rev-vdW-DF2 predicts that the reaction Rh(CH2CHCHCH2)(Cp)* → Rh(Cp)* + CH2CHCHCH2* on Rh(211) (remark: DFT didn't follow the whole path) has a Rh-C distance in the transition state (breaking bond) of 2.26 Å, a magnitude of the transition state's imaginary frequency (rigid slab) of 91 cm-1, a net Bader charge on the adsorbate in the transition state of -0.25 e and a zero-point correction to the forward barrier of -0.05 eV. rev-vdW-DF2 gives the reaction Rh(cyclo[CCHCHCHCH])(CO)2* → Rh(CO)2* + cyclo[CCHCHCHCH]* on Si-terminated MnP-type RhSi(011) (axes b < a < c) a Rh-C distance in the transition state (breaking bond) of 2.76 Å, a magnitude of the transition state's imaginary frequency (rigid slab) of 115 cm-1, a net Bader charge on the adsorbate in the transition state of -1.49 e and a zero-point correction to the forward barrier of -0.01 eV.